Calculated properties

Al1 N2 Ti1 (I4_1/amd), vanadium incorporated on the Al sublattice, an ordered alloy by PBEsol on r2SCAN geometries => μ(V) 0 μB
Ni1 Si1 (Pnma), vanadium interstitial migration, axes b < a < c by optB86b-vdW on r2SCAN geometries => local magnetic moment on V in the transition state 0.48 μB